Computed values

unsupported (001) nanosheet comprising 8 cationic layers of orthorhombic Pca21-HfO₂, c as the polar axis, 1×2 slab, 1 O²⁻ removed from the negative side and placed on the positive side in each 52 Å² cell by LDA on r2SCAN+rVV10 geometries (remark: not checked against measurements) -> surface energy (mean of both faces) 2.2 J/m2, energy relative to the bulk monoclinic (P21/c) phase 503.6 meV per cation, energy of the crystal that it was cut from relative to the bulk monoclinic (P21/c) phase 48.6 meV per cation, vacuum level at the polarization's positive face minus that at its negative face -0.06 eV
IrMo₃ [Pm-3n], r2SCAN lattice parameters and atomic positions by LAK + Boltzmann transport with a constant mean free path (remark: the same calculation in r2SCAN missed its lab check; the lattice has imaginary phonons at 295 K in one or more functionals; the mean Hall coefficient's sign depends on the scattering that is assumed) -> ordinary weak-field Hall coefficient at 295 K (negative if electron-like) 0.070 ×10⁻¹⁰ m³/C
reaction MoF* → Mo* + F* on Mo(110) precovered with 10.7 F per nm², A = 1.12 nm² by r2SCAN+rVV10//rev-vdW-DF2 (remark: the same calculation in rev-vdW-DF2 missed its lab check on clean surfaces' barriers; the layer rearranges into a higher form than its reference, and a lower one may exist; the layer has a lower arrangement that the search missed; the saddle has no imaginary mode on a rigid slab) -> activation barrier from the adsorbed reactant 0.41 eV, reverse activation barrier from the separately adsorbed products 0.19 eV
amorphous ternary oxide containing indium and zinc in a mole ratio of 1 to 1, In atom (with a share of the trapped electrons; neighbours O at 2.07, 2.22, 2.23 and 2.27 Å; nearest metal Zn at 2.80 Å; 3.29 Å from the defect) at interstitial H (charge -1; as a hydroxyl; nearest metals In at 2.6 Å, In at 2.7 Å, In at 2.7 Å, Zn at 2.9 Å and Zn at 3.1 Å) by r2SCAN ΔSCF (remark: not checked against measurements; a learned potential made the glass; metals trap two of the electrons, and in HSE06 such forms are almost never as stable as charge +1; includes a lasting rearrangement of the glass; without the cell's charged background, about 0.2 eV higher per unit of positive charge) -> core-level In 3d binding-energy shift (relative to its element's mean in the defect-free film) -0.07 eV
gas-phase dissociation Ga(iPr)2⁺ → Ga(iPr) + iPr⁺ by ωB97M-V//ωB97X-D3(BJ) (remark: not checked against measurements) -> dissociation energy at 0 K 2.62 eV
ZnEt2 adsorbed on a free monolayer of WS2, associative (non-dissociative) adsorption at 0.72 nm⁻² by r2SCAN+rVV10 -> deformation energy of the surface 0.00 eV, deformation energy of the adsorbate 0.01 eV, interaction energy of the deformed adsorbate and surface -0.51 eV, nonlocal dispersion term of the adsorption energy -0.37 eV
hafnium zirconate [Pc], substitutional Si on the Hf site (SiHf), polar orthorhombic phase, Hf and Zr in alternate (001) planes, charge -1, spin 1/2, about C1 symmetry, nucleus: Zr with 7 O at 2.09 to 2.29 Å, 3.34 Å from the atom with the most spin by r2SCAN on HSE06 geometries (remark: the isotropic part lacks core polarization; in a test radical the isotropic part was over 25% off the all-electron value) -> axial ⁹¹Zr hyperfine coupling b (A∥ = a + 2b) -0.73 MHz
dipalladium silicide [P-62m], Pd–Si vacancy pair by DFT (PBEsol) (remark: the same calculation in r2SCAN missed its lab check on diffusion in compounds; may depend on the cell's size; the crystal distorts easily, so it may depend on the cell) -> effective formation energy (stoichiometric crystal at 300 °C) 2.70 eV
amorphous In-Ga-Zn oxide (In:Ga:Zn = 1:2:1), O atom (bonded to 1 In, 1 Ga and 1 Zn; 3.12 Å from the defect) at interstitial H (charge -1; as H on metal; nearest metals Zn at 1.7 Å, In at 2.0 Å, In at 2.6 Å, Zn at 3.0 Å and Ga at 3.1 Å) by r2SCAN meta-GGA (remark: not checked against measurements; a learned potential made the glass; usually not the lowest form at this charge; without the cell's charged background, about 0.2 eV higher per unit of positive charge; with the core hole its sign may differ) -> initial-state O 1s binding-energy shift (relative to its element's mean in the defect-free film) -0.79 eV, initial-state O 1s binding-energy shift (relative to the same atom without the defect) 0.03 eV
amorphous ternary oxide containing indium and gallium in a mole ratio of 1 to 2, O atom (bonded to 2 In and 2 Ga; to 1 In and 2 Ga without the defect; 3.17 Å from the defect) at an O vacancy holding one H (charge -1; as H on metal; the missing O was bonded to 4 Ga; nearest metals Ga at 1.7 Å, Ga at 2.0 Å, Ga at 2.2 Å, Ga at 2.2 Å and Ga at 3.3 Å) by r2SCAN meta-GGA (remark: not checked against measurements; a learned potential made the glass; it may ionize in a larger cell; metals trap two of the electrons, and in HSE06 such forms are almost never as stable as charge +1; without the cell's charged background, about 0.2 eV higher per unit of positive charge; with the core hole its sign may differ) -> initial-state O 1s binding-energy shift (relative to its element's mean in the defect-free film) -0.10 eV, initial-state O 1s binding-energy shift (relative to the same atom without the defect) 0.10 eV
Si₀.₅Ge₀.₅(100)-(2×1):H (one H per dimer atom), etch step (*Si)SiH3 + H(g) → *Si• + SiH4(g) (H• breaking the last Si-Si back bond; once the site has reacted with 2 H2), at a site with one Si that starts bonded to H at 1.48, H at 1.49, H at 1.49 and Si at 2.35 Å, whose 2.35 Å bond breaks, 1.22 nm² cell by r2SCAN+rVV10 (remark: not checked against measurements; may include the relief of strain in an etched pit; one random arrangement of the alloy) -> reaction energy (from the separated reactants to the separated products) -1.32 eV, reaction energy (from the separated reactants to the adsorbed products, before desorption) -1.57 eV, desorption energy of the gaseous product 0.25 eV
the aqueous conversion of [Co(OH)3(H2O)3] (octahedral, singlet) to [Co(OH)3(H2O)2] (trigonal bipyramidal, quintet), balanced by liquid water by LC-ωPBE-D3(BJ)/SMD//B3LYP-D4 with no outer waters (remark: not checked against measurements) -> standard Gibbs energy change at 25 °C -13.7 kJ/mol
tetragonal germanium oxide, substitutional N on the O site adjacent to a H interstitial defect (N_O–Hᵢ), charge-state-specific ground-state geometry by HSE06 hybrid DFT (remark: not checked against measurements) -> change in formation energy at a hydrostatic volume change of -1.5% (charge 0) 79 meV, change in formation energy at a hydrostatic volume change of +1.5% (charge 0) -76 meV, change in formation energy at -2% biaxial strain in the (001) plane (charge 0) 157 meV, change in formation energy at +2% biaxial strain in the (001) plane (charge 0) -127 meV, change in formation energy at -1% strain under uniaxial stress along [100] in the most favourable orientation (charge 0) -15 meV, change in formation energy at +1% strain under uniaxial stress along [100] in the most favourable orientation (charge 0) -53 meV
zinc-blende GaAs [F-43m], Ge on As's site by DD-RSH-CAM (remark: spin-orbit coupling matters here, and is left out; may be too deep; this method missed its lab check) -> transition level above valence band (0/-1) 0.25 eV, transition level below conduction band (0/-1) 1.32 eV; vs lab value: GaAs (F-43m): defect level above the valence band = 0.04 eV (for Ge, acceptor, Ge on As site), defect level above the valence band = 0.0412 eV (for Ge, acceptor)
β-gallia [C2/m], substitutional P on the Ga site (PGa), at the 4i position with 4 O nearest neighbours at 1.85 Å on average by r2SCAN with HSE06 band edges (remark: a further charge may be stable) -> highest stable charge 2 e, lowest stable charge 0.00 e
clean Ge(100)-p(2×2) surface with asymmetric dimers, C atom (in C9H24HfN3; bonded to 3 H and C; C-C 1.52 Å) of the adsorbed product of the step Hf(NEtMe)4 → Hf(NEtMe)3* + NEtMe*, at a coverage of 0.78/nm² by HSE06 ΔSCF on r2SCAN+rVV10 geometries (remark: not checked against measurements; the product may have lower forms) -> core-level C 1s binding-energy shift (relative to C bonded to 3 H and C in gaseous Hf(NEtMe)4) 0.32 eV